PBEsol predicts that Y₄PS₃ (Pm-3m) (remark: doubtful) has a mixing energy relative to YS and YP in the Fm-3m structure of -42.79 meV atom⁻¹.